Compound & System & Functional & Remark & Barrier to migrate 10 Å from its lowest site [eV] \\
\hline
added Mg atom in a-MgSiO3 & in charge state +2, mean value across supercells & DD-PBE0 on r2SCAN geometries & not checked against measurements; a learned potential made the glass & 2.28 \\
an extra K atom in amorphous Si3N4 & charge +1, mean over cells & r2SCAN+rVV10 on r2SCAN geometries & not checked against measurements; a learned potential made the glass; a saddle is unconfirmed; the guest binds to a flaw of the glass in some cells; a lower path may be missing & 5.66 \\
extra ruthenium atom in amorphous SiO2 with an OH content of one group per six Si atoms & in charge state 0, mean value across supercells & r2SCAN+rVV10 on r2SCAN geometries & not checked against measurements; the glass is a bond-switching model; a lower path may be missing & 2.06 \\
an extra Cu atom in amorphous ZrO2 & charge +2, mean over cells & PBEsol on r2SCAN geometries & not checked against measurements; a learned potential made the glass & 2.37 \\
an extra Al atom in amorphous TeO2 & charge +3, mean over cells & PBEsol on r2SCAN geometries & not checked against measurements; a learned potential made the glass; a saddle is unconfirmed; a lower path may be missing & 3.00 \\
an extra Cu atom in porous organosilicate glass (SiCOH) with two methyl groups to three Si & charge +1, mean over cells & DD-PBE0 on r2SCAN geometries & not checked against measurements; the glass is a bond-switching model & 0.78 \\
an extra Ru atom in amorphous SiOCN with 11% H & charge 0, mean over cells & HSE06 on r2SCAN geometries & not checked against measurements; the glass is a bond-switching model; an electronic state is unsure; a lower path may be missing & 2.79 \\
an extra Mo atom in amorphous Al2O3 & charge +3, mean over cells & r2SCAN+rVV10 on r2SCAN geometries & not checked against measurements; a learned potential made the glass; a lower path may be missing & 4.84 \\